According to PET-MAD-S 1.6 (machine-learned potential), a neutral boron-site vacancy (V<sub>B</sub>) (site 3 of 6) in B<sub>3</sub>N<sub>2</sub>As in P3m1, No. 156 (48 atoms per supercell, pure elements as reference) has a defect formation energy of -2.61 eV.